Simulation summary

DFT-LDA gives a sheet of PtPBr [P3m1] (3 layers) an electron affinity χ of 4.9 eV.
GGA-PBE gives a neutral W vacancy (site 1 of 3) in HfW5N6 [P-31m] (36-atom cell, from the pure elements) an E_f of -0.5 eV.